Crystal, Case, Method, Remark, Shift in adsorption energy vs. the clean surface (positive if weaker) [eV]
CH3CH2I adsorbate on Ru(0001) with a preadsorbed chd density of 1.9 nm⁻², "1.59 nm² cell, chd: 1,3-cyclohexadiene", rev-vdW-DF2, this method missed its lab check on clean surfaces; the clean surface's cell may differ in width, 0.18